Computed values

DFT (r2SCAN) gives rhombohedral Ca3Sc4O9 (R3) a density of 3.567 g/cm³, a mean distance to the nearest neighbour of 2.107 Å, a lattice constant a of 5.524 Å, a lattice constant c of 23.47 Å and a mean distance from the Ca site to its first shell of neighbours of 2.386 Å.